rhombohedral NaTlPdF₆ (R3) by DFT-r2SCAN -> net magnetic moment μ 0.00 μB/atom
SrGeO3 (Pm-3m) by DFT-HSE06 -> net magnetic moment μ 0.00 μB/atom
HfNI (Pmmn) by r2SCAN+D3 -> net magnetic moment μ 0.00 μB/atom
monoclinic SrYAgS₃ (C2/m) by r2SCAN+rVV10 -> net magnetic moment μ 0.00 μB/atom
rhombohedral CrMnGaC (R3m) by DFT-PBE -> net magnetic moment μ 0.50 μB/atom
monoclinic MnCrO₂(OH)₂ (Pc) by r2SCAN+U -> net magnetic moment μ 0.88 μB/atom
defect chalcopyrite MgGa₂Se₄ by HSE06+D3 -> net magnetic moment μ 0.00 μB/atom
tetragonal Ca₄Ag₄Al (I4/mmm) by DFT-PBEsol -> net magnetic moment μ 0.00 μB/atom
hexagonal KBeAs (P6̄m2) by DFT-r2SCAN -> net magnetic moment μ 0.00 μB/atom
TaNbO4I2 (P21/m) by DFT-r2SCAN -> net magnetic moment μ 0.00 μB/atom
tetragonal LiYO2 (I41/amd) by r2SCAN+U -> net magnetic moment μ 0.00 μB/atom
CaAl2Se4 (I422) by HSEsol -> net magnetic moment μ 0.00 μB/atom
monoclinic HfTiSe₄ (P2/m) by r2SCAN+rVV10 -> net magnetic moment μ 0.00 μB/atom
CaPdSi3 (I4mm) by DFT-r2SCAN -> net magnetic moment μ 0.00 μB/atom
orthorhombic Fe₂VO₄ (Cmmm) by r2SCAN+U -> net magnetic moment μ 0.14 μB/atom [experiment: Fe2VO4 (spinel, Fd-3m): saturation moment per atom 0.103 μB (4.2 K, at 11 kG, vibrating coil magnetometer)]
triclinic LaNb₂VO₆ (P1) by DFT-r2SCAN -> net magnetic moment μ 0.00 μB/atom
monoclinic Li₄Ba₃Si₂N₆ (C2/m) by DFT-r2SCAN -> net magnetic moment μ 0.00 μB/atom
triclinic CaYFe₃O₈ (P1) by DFT-r2SCAN -> net magnetic moment μ 0.00 μB/atom
tetragonal Na₂Hf₂As₂O (I4/mmm) by DFT-r2SCAN -> net magnetic moment μ 0.00 μB/atom
trigonal PbBi₂O₆ (P3̄1m) by r2SCAN+rVV10 -> net magnetic moment μ 0.00 μB/atom
Mn2RuGa (F-43m) by DFT-r2SCAN -> net magnetic moment μ 0.00 μB/atom [experiment: Mn2RuGa (C1b, F-43m): saturation moment per atom 0.1 μB (cubic film)]
tetragonal KNbN₂ (I4̄2d) by DFT-PBE -> net magnetic moment μ 0.00 μB/atom
Ca2NI (R-3m) by DFT-r2SCAN -> net magnetic moment μ 0.00 μB/atom
MnRhZn (P4/mmm) by DFT-r2SCAN -> net magnetic moment μ 0.00 μB/atom
orthorhombic Ca₂Rh₅B₄ (Fmmm) by DFT-r2SCAN -> net magnetic moment μ 0.00 μB/atom
rhombohedral SeSCl₂ (R3) by r2SCAN+D4 -> net magnetic moment μ 0.00 μB/atom
TlCuSe (Cmcm) by DFT-r2SCAN -> net magnetic moment μ 0.00 μB/atom
VAu3 (Pm-3m) by DFT-r2SCAN -> net magnetic moment μ 0.00 μB/atom
hexagonal U₂FeP₂ (P6₃/mmc) by DFT-PBE -> net magnetic moment μ 0.00 μB/atom
NaCu4Te3 (P-6m2) by DFT-r2SCAN -> net magnetic moment μ 0.00 μB/atom
monoclinic Hf₃Ni₂IrH₃ (C2/c) by DFT-r2SCAN -> net magnetic moment μ 0.00 μB/atom
NH4SF3 (P1) by r2SCAN+D4 -> net magnetic moment μ 0.00 μB/atom